Simulation summary

Q: What does r2SCAN+rVV10 give for BiGa2Sr5 in I4/mcm, no. 140?
A: The density of states within about 0.4 eV of the Fermi energy is 0.796 states/eV per atom.

Q: What does hybrid DFT (HSE06) give for gallium-site tin (next to 8 Ga and 4 Mg) in AlGa6Mg in P4/mmm, no. 123 (8.33% Sn substitution)?
A: The density of states within about 0.4 eV of the Fermi energy is 0.331 states/eV per atom.